CsCl-type CsH (carriers: holes) was studied in a thermal average over PBEsol's bands (fitted to HSE06's), where its conductivity effective mass of holes from the HSE06 band structure equals 0.554 mₑ.

Within a thermal average over PBEsol's bands (fitted to HSE06's, with spin-orbit coupling), ZnBe2S3 [Imm2] (carriers: holes) is found to have a conductivity effective mass of holes from the HSE06 band structure of 0.758 mₑ.

cubic BN (carriers: holes) was studied in a thermal average over PBEsol's bands (fitted to HSE06's, with spin-orbit coupling), where its conductivity effective mass of holes from the HSE06 band structure equals 0.776 mₑ.